Formula, Case, Theory, Remark, Initial-state Zn 1s binding-energy shift (relative to its element's mean in the defect-free film) [eV], Initial-state Zn 1s binding-energy shift (relative to the same atom without the defect) [eV]
amorphous InGaZnO4 quenched at 270 K/ps, "Zn atom (bonded to 4 O; 2.97 Å from the defect) at an O vacancy (charge +2; the missing O was bonded to 1 In and 2 Ga; nearest metals Ga at 2.1 Å, In at 2.2 Å, Ga at 2.4 Å, Zn at 3.0 Å and Ga at 3.0 Å)", r²SCAN, "not checked against measurements; a learned potential made the glass; includes a lasting rearrangement of the glass; without the cell's charged background, about 0.2 eV higher per unit of positive charge; with the core hole its sign may differ", 0.14, 0.10